According to r2SCAN+rVV10, chalcopyrite lithium gallium ditelluride (temp. 300 K) has a median heat-carrier MFP of 110 nm, a median v_g of heat-carrying phonons of 1.5 km s⁻¹ and a τ_median of heat-conducting phonons of 61 ps. At the r2SCAN+rVV10 level, BiCu3O2(SeO3)2I in Pmmn (at 300 K) shows a median heat-carrier MFP of 24 nm, a median v_g of heat-carrying phonons of 1.9 km s⁻¹ and a τ_median of heat-conducting phonons of 11 ps.